Al3GaPAsSb2 in No. 38 by DFT-PBEsol -> frequency of the lowest Γ-point optical mode (negative values denote imaginary frequencies) 49.59 cm⁻¹
HfZrNi4Al2 in No. 187 by DFT (r2SCAN) -> V/N 14.3 Å³/atom
cubic Laves phase LaPt2 by MACE-MPA-0 (machine-learned potential) -> formation energy -1.09 eV/atom
V3ZrS5Te3 in No. 156, using the Hf3ZrS5Te3 cell parameters by rVV10 -> frequency of the lowest Γ-point optical mode (negative values denote imaginary frequencies) -164.9 cm⁻¹
PdAg in No. 187 by revTPSS (remark: doubtful: it includes the strain energy of another functional's geometry) -> relative energy E_rel vs. the CuPt-type polymorph 12.80 meV per atom
CaIrZn in No. 74 by PET-OMAD-S (machine-learned potential) -> V/N 17.4 Å³/atom
stannite Ag2ZnSiS4 by DFT (r2SCAN) -> V/N 20.8 Å³/atom
Al4S4TeSe in No. 8, biaxial ε∥ = -4.5%, (100) plane by r²SCAN+rVV10 -> theoretical band-gap energy 0.68 eV
Pb5Si3 in Amm2 by PET-OMAD-S (machine-learned potential) -> V/N 32.2 Å³/atom
NaLi3B2F10 in C2/m, +1% biaxial strain in the (001) plane, other dimensions held by hybrid DFT (HSE06) -> theoretical band-gap energy 9.48 eV
Cs3K2AuSb2 in R-3m, +2.4% biaxial strain in the (0001) plane by r²SCAN+D3(BJ) (remark: without LO-TO splitting) -> maximum zone-center phonon frequency (no LO-TO splitting) 166 cm⁻¹
HfZrRh6 in P4/mmm by DFT-PBEsol (remark: without LO-TO splitting) -> maximum zone-center phonon frequency (no LO-TO splitting) 217 cm⁻¹
La2PtGa in Amm2 by SevenNet-l3i5 (machine-learned potential) -> polycrystalline shear modulus in the Voigt-Reuss-Hill approximation 11.85 GPa, aggregate Young's modulus Y (VRH) 33.39 GPa, Poisson's ratio (Voigt–Reuss–Hill average) 0.409, polycrystalline longitudinal elastic wave velocity vl 3.012 km s⁻¹, transverse sound velocity vt of the polycrystalline aggregate 1.183 km s⁻¹, Debye temperature derived from elastic moduli 133.7 K
CsK4CuO2Se in No. 123, +1.5% strain applied along the [001] axis by DFT (r2SCAN) (remark: without LO-TO splitting) -> maximum zone-center phonon frequency (no LO-TO splitting) 625 cm⁻¹
LuTaSe4 in P2/c, -1% uniaxial strain along [010] by DD-RSH-CAM -> theoretical Eg (direct) 1.225 eV
ScAlO3 in Pmc21 by DFT (r2SCAN) -> frequency of the lowest Γ-point optical mode (negative values denote imaginary frequencies) 130.2 cm⁻¹, orientation-averaged phonon thermal conductivity at room temperature 5.298 W m-1 K-1, average lattice thermal conductivity of the isotopically pure crystal at room temperature 5.300 W m-1 K-1
ordered Cd0.2Zn0.8Se in No. 160, biaxial ε∥ = -2.25%, (0001) plane by Stillinger-Weber (force field) (remark: without LO-TO splitting) -> maximum zone-center phonon frequency (no LO-TO splitting) 338 cm⁻¹
BaRuAs in No. 129 by WC -> N(E) within ~0.2 eV of EF 0.667 states/eV per atom
β-carborundum, shear strain of +1.5% between the [110] and [001] directions by PET-OMat-S (machine-learned potential) -> elastic strain energy 1.729 meV per atom, shear stress σs 3.519 GPa
CsRbN3I in No. 90 by DFT-PBEsol -> formation energy -0.70 eV/atom
Rb2CdO2 in No. 72, using the Rb2ZnO2 cell parameters by DFT-PBEsol -> ε(0) 10.6
Ca3Hf2PbO9 in No. 164 by r²SCAN+rVV10 -> hole effective mass mh* harmonically averaged over directions 1.389 m₀
MoTiSiGe3 in No. 5 by r²SCAN+SOC -> theoretical band-gap energy 0.00 eV
BaZnGa in No. 187 by DFT-PBEsol -> C13 23.48 GPa, C33 56.58 GPa, C44 13.07 GPa, ħω_p (directional average) 4.351 eV, Drude ħω_p (ab-plane component) 5.047 eV, ħω_p,c 2.420 eV